Formula & Symmetry & Functional & Remark & K/G & Compressional wave velocity [km/s] & Transverse sound velocity [km/s] & Mean sound velocity vm [km/s] & T_Debye [K] & Glass limit of κ_lat [W/(m K)] \\
\hline
Sc2Ge2O7 & Fd-3m & DFT-r2SCAN & - & 1.72 & 8.95 & 5.13 & 5.70 & 785 & 2.3 \\
tetragonal NiIr₂Zn₅ & I4/mmm & DFT-r2SCAN & metallic, and in good metals electrons carry most of the heat & 3.92 & 4.51 & 1.97 & 2.22 & 280 & 0.84 \\
monoclinic Sc₆BiP₂S₃ & C2/m & DFT-r2SCAN & metallic, and in good metals electrons carry most of the heat & 1.51 & 6.13 & 3.63 & 4.02 & 444 & 1.0 \\
monoclinic Sc₂HfNbN₄ & P2/m & DFT-r2SCAN & metallic, and in good metals electrons carry most of the heat & 1.45 & 7.95 & 4.76 & 5.27 & 701 & 1.9 \\
triclinic C₇H₈Br₂ & P1̄ & r2SCAN+rVV10 & - & 3.03 & 2.62 & 1.25 & 1.41 & 185 & 0.55 \\
trigonal BiGeSbO₆ & P3̄1c & DFT-r2SCAN & - & 2.12 & 5.98 & 3.22 & 3.59 & 458 & 1.3 \\
monoclinic Ba₂MnCrO₆ & C2/m & r2SCAN+U & - & 3.13 & 4.70 & 2.22 & 2.50 & 311 & 0.89 \\
triclinic TaTe₄I & P1̄ & r2SCAN+rVV10 & - & 2.04 & 2.25 & 1.23 & 1.37 & 127 & 0.26 \\
hexagonal SrLaNi₈B₂ & P6/mmm & DFT-r2SCAN & metallic, and in good metals electrons carry most of the heat & 2.07 & 5.62 & 3.04 & 3.40 & 432 & 1.2 \\
tetragonal Ni₂Pt₃Zn & P4/mmm & DFT-r2SCAN & metallic, and in good metals electrons carry most of the heat & 2.48 & 4.55 & 2.33 & 2.61 & 327 & 0.91 \\
orthorhombic TiTa₂Nb₂B₆ & Cmmm & DFT-r2SCAN & metallic, and in good metals electrons carry most of the heat & 1.24 & 7.87 & 4.91 & 5.41 & 734 & 2.0 \\
orthorhombic TmAlSi & Cmcm & DFT-r2SCAN & metallic, and in good metals electrons carry most of the heat & 1.38 & 5.44 & 3.30 & 3.65 & 409 & 0.95 \\
cubic BaIr₄Bi₁₂ & Im3̄ & r2SCAN+rVV10 & metallic, and in good metals electrons carry most of the heat & 2.15 & 3.40 & 1.82 & 2.03 & 200 & 0.43 \\
orthorhombic LaInTe₂ & Amm2 & r2SCAN+rVV10 & - & 1.62 & 3.73 & 2.17 & 2.41 & 228 & 0.45 \\
tetragonal AgIn₄GaSe₈ & P4̄2m & r2SCAN+rVV10 & - & 2.18 & 3.17 & 1.69 & 1.89 & 186 & 0.40 \\
monoclinic Rh₄Sn₃Te & Pm & DFT-r2SCAN & metallic, and in good metals electrons carry most of the heat & 2.23 & 4.72 & 2.50 & 2.79 & 313 & 0.77 \\